Formula  Space group  Method  Remark  Result
Ba2Cu2Cd2S5  C2/m  r2SCAN + SOC  -  valence-band spin splitting 0.00 meV; valence-band linear Rashba/Dresselhaus spin-splitting coefficient 0.00 eV Å; conduction band spin-splitting energy 0.00 meV; CB spin-splitting coefficient α 0.00 eV Å
tetragonal TiRh₂Au  P4/mmm  r²SCAN  -  plasma frequency ωp 4.07 eV; Fermi-surface rms average of vF 3.83 ×10⁵ m/s; bulk resistivity × electron mean free path 12.6 ×10⁻¹⁶ Ω m²; plasma frequency along the direction where it is lowest 3.68 eV; maximum plasma frequency 4.26 eV; electrical resistivity times electron mean free path (ρ·λ) for transport along the best axis 11.3 ×10⁻¹⁶ Ω m²
rhombohedral CuPt₄S₈  R3̄m  r²SCAN  -  mean Cu Bader volume 12.1 Å^3; mean Pt Bader volume 16.0 Å^3; mean S Bader volume 21.5 Å^3
Co2O(PO4)  C2/c  r2SCAN+U  -  slope of Eg versus pressure -5.0 meV/GPa; calculated ∂Eg/∂(ln V) 0.76 eV; calculated dE_g^dir/d ln V 0.76 eV; fractional change in magnetic moment per fractional change in volume 0.06; inverse volume compressibility 153 GPa
orthorhombic Na₄Ra₃P₄  Immm  r2SCAN+rVV10 shifted to the HSE06 gap  -  calculated energy difference ΔE (absorption onset minus band gap) 0.62 eV; direct optical absorption onset E_onset at 10 μm⁻¹ 2.72 eV; coefficient of direct absorption for 589 nm light 3.5 per μm; maximum theoretical PV efficiency for a 0.5-micrometer-thick absorber (direct absorption only) 20.4 %
monoclinic AgCrCl₆  C2/m  HSE  -  magnitude of the largest Cr magnetic moment within atomic spheres 2.68 μ_B; magnitude of the largest Ag magnetic moment within atomic spheres 0.17 μ_B; magnitude of the largest Cl magnetic moment within atomic spheres 0.13 μ_B
tetragonal SrLa₂Mg  P4mm  r²SCAN  -  magnetization M 0.14 Bohr magnetons per atom
rhombohedral BaHf(BO₃)₂  R3̄  r²SCAN  -  slope of Eg versus pressure -0.8 meV/GPa; calculated ∂Eg/∂(ln V) 0.07 eV; calculated dE_g^dir/d ln V 0.07 eV; inverse volume compressibility 85.4 GPa
hexagonal MgMn₆Si₆  P6/mmm  r²SCAN  -  n(Mn 3d) per atom summed over filled states 6.0; barycentre of the filled part of the Mn 3d band referenced to the Fermi energy -2.05 eV; n(Si 3p) per atom summed over filled states 3.0; barycentre of the filled part of the Si 3p band referenced to the Fermi energy -3.68 eV
tetragonal HfNbAg₂Ge₄  P4mm  r²SCAN  -  G-modulus 64.8 GPa; modulus of elasticity 166 GPa; Poisson's ratio (μ) 0.28; ρ 9.35 g/cc; inverse volume compressibility 124 GPa; A^U 0.70
monoclinic Ag₂Mn₃V₃O₁₂  C2/c  r2SCAN+U  -  bulk modulus divided by modulus of rigidity 3.69; P-wave velocity VP 5.41 km/s; transverse acoustic velocity 2.41 km/s; average acoustic velocity 2.72 km/s; T_Debye 350 K; minimum lattice contribution to the thermal conductivity 1.1 W/(m K)
monoclinic C₁₄H₁₄Cl₂N₂O₄Zn  C2/c  r2SCAN+rVV10  -  electron band mass 1.50 m0
cubic MnNiRhIn  F4̄3m  r²SCAN  metallic, and in good metals electrons carry most of the heat  bulk modulus divided by modulus of rigidity 2.45; P-wave velocity VP 5.10 km/s; transverse acoustic velocity 2.63 km/s; average acoustic velocity 2.94 km/s; T_Debye 358 K; minimum lattice contribution to the thermal conductivity 0.96 W/(m K)
tetragonal Hf₄CuZn  P4/mmm  r²SCAN  -  mean imaginary part of the interband dielectric function from 800 to 2500 nm 32
monoclinic CsHBrF  Pm  r2SCAN+rVV10 shifted to the HSE06 gap  -  direct optical absorption onset E_onset at 1 μm⁻¹ 5.73 eV; calculated energy difference ΔE (absorption onset minus band gap) 0.12 eV; direct optical absorption onset E_onset at 10 μm⁻¹ 6.64 eV; coefficient of direct absorption for 589 nm light 0.00 per μm; maximum theoretical PV efficiency for a 0.5-micrometer-thick absorber (direct absorption only) 0.0 %
orthorhombic Sr₂TaN₃  Cmc2₁  r²SCAN  -  mean Sr Bader volume 19.2 Å^3; mean Ta Bader volume 12.9 Å^3; mean N Bader volume 20.5 Å^3
trigonal KCaAlH₆  P312  r²SCAN  -  electron DOS effective mass 0.60 m0; effective density of states in the conduction band at 300 K 1.2e+19 cm^-3; energy offset of the second conduction band from the first 1.82 eV; effective mass of a hole (m*h) 2.6 m0; mdh* 3.4 m0; valence band effective density of states Nv at 300 K 1.6e+20 cm^-3
monoclinic TlBiCuCl₆  C2  r2SCAN+rVV10  -  electron effective mass at 2° from the normal to the bc plane 16 m0
hexagonal Y₄C₂BiS  P6̄m2  r²SCAN  -  main component Vzz of the EFG tensor at C 0.42 ×10²¹ V/m²; carbon electric field gradient (EFG) asymmetry parameter 0.00; main component Vzz of the EFG tensor at Bi -82.0 ×10²¹ V/m²; bismuth electric field gradient (EFG) asymmetry parameter 0.00; magnitude of the Bi quadrupole coupling constant 837 MHz; frequency of the uppermost Bi NQR line 140 MHz
rhombohedral TlScIn₂Br₆  R3̄  r2SCAN + SOC  -  valence-band spin splitting 0.00 meV; valence-band linear Rashba/Dresselhaus spin-splitting coefficient 0.00 eV Å; conduction band spin-splitting energy 0.00 meV; CB spin-splitting coefficient α 0.00 eV Å
monoclinic Mn₄CrO₈  C2/m  r2SCAN+U shifted to the HSE06 gap  -  calculated energy difference ΔE (absorption onset minus band gap) 0.16 eV; direct optical absorption onset E_onset at 10 μm⁻¹ 2.51 eV; coefficient of direct absorption for 589 nm light 0.00 per μm; maximum theoretical PV efficiency for a 0.5-micrometer-thick absorber (direct absorption only) 12.3 %
orthorhombic Mn₃Ru  Cmcm  r²SCAN  -  ratio of absorption cross-section to particle volume for a small sphere suspended in water at wavelengths of 400 to 700 nm 12 μm²/μm³; ratio of absorption cross-section to particle volume for a small sphere suspended in water at wavelengths of 700 to 1350 nm 4.8 μm²/μm³
Rb3ErSc2Se6  C2/m  r2SCAN+rVV10  -  NN Sc–Se separation 2.75 Å; NN Er–Se separation 2.83 Å; NN Rb–Se separation 3.33 Å
α-lead dioxide  -  r²SCAN  -  Im ε_inter at ħω = 0.5 eV 2.6; Im ε_inter at ħω = 0.75 eV 2.4; Im ε_inter at ħω = 1 eV 2.1; Im ε_inter at ħω = 1.25 eV 2.5; Im ε_inter at ħω = 1.5 eV 2.8; Im ε_inter at ħω = 2 eV 2.9
rhombohedral Tl₂CaSnO₆  R3  r²SCAN  -  cell volume per atom 13.8 Å3/atom
monoclinic PbCoTc₂O₈  C2/m  r2SCAN+U  -  Co local moment 2.49 μ_B; Tc local moment -0.39 μ_B
trigonal Ba₂Pd₁₂P₇  P3̄  r²SCAN  -  NN Pd–P separation 2.35 Å; NN Ba–P separation 3.22 Å
monoclinic Hf₂TiNi₃PdAs₄  Pm  r²SCAN  -  main component Vzz of the EFG tensor at Ti 3.07 ×10²¹ V/m²; titanium electric field gradient (EFG) asymmetry parameter 0.91; magnitude of the Ti quadrupole coupling constant 18.3 MHz; frequency of the uppermost Ti NQR line 3.58 MHz
Mg6Cu16Si7-type Hf₆Ni₁₆Ge₇  -  r²SCAN  -  ratio of absorption cross-section to particle volume for a small sphere suspended in water at wavelengths of 400 to 700 nm 16 μm²/μm³; ratio of absorption cross-section to particle volume for a small sphere suspended in water at wavelengths of 700 to 1350 nm 5.9 μm²/μm³
tetragonal MnPd₂Cu  I4/mmm  r²SCAN  -  reflectivity at 450 nm 65 %; reflectivity at 550 nm 62 %; reflectivity at 633 nm 62 %; reflectivity at 650 nm 61 %
Mg8ZnIn2  Immm  r²SCAN  -  resistivity–mean free path product along the worst axis 16.0 ×10⁻¹⁶ Ω m²
monoclinic NiIrCu₂  C2/m  r²SCAN  -  ratio of absorption cross-section to particle volume for a small sphere suspended in water at wavelengths of 400 to 700 nm 14 μm²/μm³; ratio of absorption cross-section to particle volume for a small sphere suspended in water at wavelengths of 700 to 1350 nm 3.2 μm²/μm³